crystal & system & theory & remark & result \\
\hline
bare Cu(100) & ordered monolayer of the carboxylic acid C9H18O2 (R-COOH → RCOO* + ½ H2, R = octyl) & optB88-vdW on rev-vdW-DF2 geometries & this kind of calculation missed its lab check & surface coverage that minimizes the energy per molecule (out of 3.94, 4.51 and 5.26) 5.26 molecules/nm² \\
bare m-HfO2(-111) surface & ordered monolayer of the thiol C4H10S (R-SH → RS* + H*, R = butyl, H* on a surface anion) & optB88-vdW on rev-vdW-DF2 geometries & this kind of calculation missed its lab check; at one density or more, protons moved, so the layer isn't quite the equation's product & packing density with the lower energy per molecule (2.29 vs. 4.58) 2.29 molecules/nm² \\
pristine W(110) & ordered monolayer of the thiol C12H10S (R-SH → RS* + ½ H2, R = biphenyl-4-yl) & optB88-vdW on rev-vdW-DF2 geometries & this kind of calculation missed its lab check & surface coverage that minimizes the energy per molecule (out of 3.54, 4.04 and 4.72) 3.54 molecules/nm² \\
(101)-oriented α-cristobalite SiO2 with 4.9 × 10¹⁴ single ≡Si-OH groups per cm² & ordered monolayer of the silanetriol C2H8O3Si (O-H* + R-Si(OH)3 → O-Si(OH)2R* + H2O, R = ethyl) & rev-vdW-DF2 & this kind of calculation missed its lab check; the silanes aren't cross-linked & packing density with the lower energy per molecule (2.45 vs. 4.9) 2.45 molecules/nm² \\